Computed values

When Ru in an interstitial position in alpha-Al2O3 in R-3c, No. 167 (charge +2) is calculated with DFT-r2SCAN (remark: such values missed their lab check), the O 1s binding-energy shift from the defect-free crystal in the initial-state approximation (average of 6 atoms 2.0 Å from the defect center) is 1.73 eV and the initial-state O 1s core-level shift ΔE_B with respect to the perfect crystal for the atom at 3.3 Å from the defect centre is 0.81 eV.
When a vanadium-on-Hf substitution in monoclinic HfO2 in P2_1/c, No. 14 (charge +1) is calculated with DFT-r2SCAN (remark: such values missed their lab check), the initial-state O 1s ΔBE referenced to the defect-free host (1 atom, distance to defect center 1.8 Å, algebraic minimum over 2 nonequivalent sites at that distance) is 1.24 eV, the initial-state O 1s core-level shift (CLS, binding-energy scale) from pristine bulk for one atom in the shell 1.8 Å from the defect center, higher in value of the shell's 2 site classes is 1.63 eV, the initial-state O 1s core-level shift (CLS, binding-energy scale) from the perfect lattice for one atom in the shell 2.0 Å from the defect center, ranked 3rd of the shell's 3 site classes by decreasing value is 0.46 eV, the O 1s BE(defective) − BE(pristine), initial state only, single atom, 2nd highest value of 3 kinds of site at 2.0 Å from the defect centre is 0.57 eV, the initial-state O 1s core-level binding-energy shift relative to the perfect crystal (single atom 2.0 Å from the defect center, highest value among 3 inequivalent sites at that distance) is 0.73 eV and the initial-state O 1s ΔBE referenced to the defect-free host (1 atom, distance to defect center 2.4 Å, algebraic minimum over 2 nonequivalent sites at that distance) is -0.05 eV.
When a vacancy of Si next to interstitial H in alpha-quartz SiO2 in P3221 (charge -1) is calculated with DFT-r2SCAN (remark: such values missed their lab check), the O 1s BE(defective) − BE(pristine), initial state only, single atom, 2nd highest value of 3 kinds of site at 3.4 Å from the defect centre is -0.91 eV, the initial-state O 1s core-level binding-energy shift relative to the perfect crystal (single atom 3.4 Å from the defect center, highest value among 3 inequivalent sites at that distance) is -0.50 eV, the initial-state O 1s ΔBE referenced to the defect-free host (1 atom, distance to defect center 3.6 Å, algebraic minimum over 2 nonequivalent sites at that distance) is -1.29 eV, the initial-state O 1s core-level shift (CLS, binding-energy scale) from pristine bulk for one atom in the shell 3.6 Å from the defect center, higher in value of the shell's 2 site classes is -1.00 eV, the initial-state O 1s ΔBE referenced to the defect-free host (1 atom, distance to defect center 3.7 Å, algebraic minimum over 2 nonequivalent sites at that distance) is -1.26 eV and the initial-state O 1s core-level shift (CLS, binding-energy scale) from pristine bulk for one atom in the shell 3.7 Å from the defect center, higher in value of the shell's 2 site classes is -0.50 eV.
We ran DFT-r2SCAN on Cu on Zr's site in monoclinic ZrO2 in P21/c (charge -3) (remark: such values missed their lab check) and found that its initial-state O 1s core-level shift ΔE_B with respect to the perfect crystal for the atom at 1.9 Å from the defect centre is -0.65 eV, its initial-state O 1s ΔBE referenced to the defect-free host (1 atom, distance to defect center 2.0 Å, algebraic minimum over 2 nonequivalent sites at that distance) is -0.70 eV, its initial-state O 1s core-level shift (CLS, binding-energy scale) from pristine bulk for one atom in the shell 2.0 Å from the defect center, higher in value of the shell's 2 site classes is -0.57 eV, its initial-state O 1s core-level shift ΔE_B with respect to the perfect crystal for the atom at 2.5 Å from the defect centre is -1.03 eV, its initial-state O 1s ΔBE referenced to the defect-free host (1 atom, distance to defect center 2.9 Å, algebraic minimum over 2 nonequivalent sites at that distance) is -1.05 eV and its initial-state O 1s core-level shift (CLS, binding-energy scale) from pristine bulk for one atom in the shell 2.9 Å from the defect center, higher in value of the shell's 2 site classes is -0.90 eV.